Calculated properties

Calculations on CH* → C* + H* on Ir(211) with rev-vdW-DF2 (remark: this method missed its lab check) yield an activation energy (E<sub>a</sub>) relative to the adsorbed reactant state of 0.94 eV.